Calculated properties

According to r²SCAN ΔSCF, a Ga atom (neighbours O at 1.88, 1.90, 1.95 and 2.01 Å; H at 1.67 Å; nearest metal In at 2.95 Å; 1.67 Å from the defect) at an O vacancy holding two H (charge 0; as two H on metals; the missing O was bonded to 2 In, 1 Ga and 1 Zn; nearest metals Ga at 2.1 Å, In at 2.2 Å, Zn at 2.3 Å, In at 2.5 Å and Zn at 3.2 Å) in a-InGaZnO4 (remark: not checked against measurements; a learned potential made the glass) has a ΔBE(Ga 2p) relative to the Ga mean in the defect-free film of 0.07 eV.
According to HSE06 ΔSCF on r²SCAN geometries, a Ga atom (with a share of the trapped electrons; neighbours O at 1.88, 1.96 and 1.99 Å; nearest metal Ga at 2.41 Å; 1.9 Å from the defect) at an O vacancy holding one H (charge -1; as H on metal; the missing O was bonded to 3 Ga; nearest metals Ga at 1.7 Å, Ga at 1.9 Å, Ga at 2.3 Å, Ga at 3.4 Å and Ga at 3.6 Å) in a-Ga2O3 (remark: not checked against measurements; a learned potential made the glass; metals trap two of the electrons, and in HSE06 such forms are almost never as stable as charge +1; without the cell's charged background, about 0.2 eV higher per unit of positive charge) has a ΔBE(Ga 2p) relative to the Ga mean in the defect-free film of -0.59 eV.